DFT (PBEsol) gives monoclinic SnAg5 in C2, monoclinic a D(E) averaged from about 0.2 eV below to about 0.2 eV above E_F of 0.273 states/eV per atom.

rVV10 gives trigonal SnZrS3Te in P3m1, trigonal a D(E) averaged from about 0.2 eV below to about 0.2 eV above E_F of 0.391 states/eV per atom.

HSE03 predicts that hexagonal GaZr4GeC2 in P-6m2, hexagonal has a D(E) averaged from about 0.2 eV below to about 0.2 eV above E_F of 0.299 states/eV per atom.

SCAN gives cubic GaZr4N3 in Pm-3m, cubic a D(E) averaged from about 0.2 eV below to about 0.2 eV above E_F of 0.355 states/eV per atom.

LAK gives Ru3Pd3Ge2Si in Amm2 a D(E) averaged from about 0.2 eV below to about 0.2 eV above E_F of 0.583 states/eV per atom.

HISS gives Ba4MgAl in P4/mmm (on the lattice of Ba4MgIn) a D(E) averaged from about 0.2 eV below to about 0.2 eV above E_F of 0.698 states/eV per atom.

HISS gives hexagonal ZrAlSiN in P6_3mc, hexagonal (on the lattice of AlTiSiN) (remark: doubtful: the average over energy may be far from the value at the Fermi level itself, and can even change the other way) a D(E) averaged from about 0.2 eV below to about 0.2 eV above E_F of 0.404 states/eV per atom.

r2SCAN meta-GGA gives monoclinic Sb3GaS4Te2 in Cm, monoclinic (on the lattice of In3GaS4Te2) a D(E) averaged from about 0.2 eV below to about 0.2 eV above E_F of 0.133 states/eV per atom.

r2SCAN meta-GGA predicts that rhombohedral AlIn4N2Sb3 in R3m, rhombohedral has a D(E) averaged from about 0.2 eV below to about 0.2 eV above E_F of 0.205 states/eV per atom.

AM05 gives orthorhombic Cu3Li in Pmm2, orthorhombic (on the lattice of PdCu3) a D(E) averaged from about 0.2 eV below to about 0.2 eV above E_F of 0.313 states/eV per atom.

r2SCAN+D3(BJ) predicts that orthorhombic In2Zn in Cmmm, orthorhombic (on the lattice of MgIn2) has a D(E) averaged from about 0.2 eV below to about 0.2 eV above E_F of 0.399 states/eV per atom.

DFT-LDA gives β-WB in Cmcm a D(E) averaged from about 0.2 eV below to about 0.2 eV above E_F of 0.394 states/eV per atom and a Fermi velocity averaged over the Fermi surface of 6.784 10⁵ m/s.

rSCAN predicts that Ti3InSi2 in P4/mmm (on the lattice of Ti3InAl2) has a D(E) averaged from about 0.2 eV below to about 0.2 eV above E_F of 0.626 states/eV per atom.

mBEEF gives Cu2GaFeTe4 in I-4 a D(E) averaged from about 0.2 eV below to about 0.2 eV above E_F of 0.447 states/eV per atom, a spin polarization ratio near the Fermi energy of 16.84 % and a maximum local spin moment of 3.155 μB.

r2SCAN meta-GGA gives Zr2TiAl in Fm-3m a D(E) averaged from about 0.2 eV below to about 0.2 eV above E_F of 0.734 states/eV per atom, a Fermi velocity averaged over the Fermi surface of 3.077 10⁵ m/s, a spin polarization ratio near the Fermi energy of -32.05 % and a maximum local spin moment of 1.778 μB.

HSE12 gives orthorhombic PtIrWV in Pmmm, orthorhombic (on the lattice of VWIrNi) a D(E) averaged from about 0.2 eV below to about 0.2 eV above E_F of 0.299 states/eV per atom and a Fermi velocity averaged over the Fermi surface of 8.899 10⁵ m/s.

r2SCAN meta-GGA predicts that Ti2NbSn in Cmcm has a D(E) averaged from about 0.2 eV below to about 0.2 eV above E_F of 0.847 states/eV per atom.

r2SCAN meta-GGA predicts that cubic ordered LaSe0.75S0.25 in Pm-3m, cubic (on the lattice of Y4Se3S) (remark: doubtful: the k-mesh, or the interpolation on it, may be too coarse) has a D(E) averaged from about 0.2 eV below to about 0.2 eV above E_F of 0.419 states/eV per atom.

r2SCAN meta-GGA gives Nb2MoAu2 in I4/mmm a D(E) averaged from about 0.2 eV below to about 0.2 eV above E_F of 0.524 states/eV per atom, an unscreened plasma energy averaged over polarisation directions of 3.772 eV, a free-carrier plasma energy in the ab plane of 3.519 eV, a Drude plasma frequency for light polarized along c of 4.235 eV, a direction-averaged resistivity scaling figure of merit (ρ_0λ) of 15.67 10⁻¹⁶ Ω m² and an in-plane ρ_0 × λ (⊥ c) of 17.36 10⁻¹⁶ Ω m².

HSE03 gives tetragonal Sn3CdSe4 in P4/mmm, tetragonal (+4.5% shear strain between [100] and [001]) a D(E) averaged from about 0.2 eV below to about 0.2 eV above E_F of 0.060 states/eV per atom, an elastic strain energy of 3.023 meV/atom and a τ_shear of 0.809 GPa.

vdW-DF2 gives tetragonal SnPtPd2 in P4/mmm, tetragonal (-4.5% biaxial strain in the (001) plane, other dimensions held) (remark: doubtful: the average over energy may be far from the value at the Fermi level itself, and can even change the other way) a D(E) averaged from about 0.2 eV below to about 0.2 eV above E_F of 0.296 states/eV per atom.

TM predicts that tetragonal AlTiRu in I4mm, tetragonal (+4.5% shear strain between [110] and [001]) has a D(E) averaged from about 0.2 eV below to about 0.2 eV above E_F of 0.832 states/eV per atom, a Fermi velocity averaged over the Fermi surface of 2.038 10⁵ m/s, a spin polarization ratio near the Fermi energy of -3.52 %, a maximum local spin moment of 0.447 μB, an elastic strain energy of 10.08 meV/atom and a τ_shear of 4.837 GPa.

HSE06 hybrid DFT predicts that SrMgZnGa2 in I-4m2 has a D(E) averaged from about 0.2 eV below to about 0.2 eV above E_F of 0.353 states/eV per atom.

DFT (PBEsol) gives NbW3CN3 in Amm2 a D(E) averaged from about 0.2 eV below to about 0.2 eV above E_F of 0.357 states/eV per atom, a G_H of 230.4 GPa, a VRH Young's modulus of 577.2 GPa, a Poisson's ratio from the Hill-averaged bulk and shear moduli of 0.253, a longitudinal sound velocity v_l (polycrystalline) of 7.015 km s⁻¹ and a transverse wave speed c_T in a polycrystalline solid of 4.037 km s⁻¹.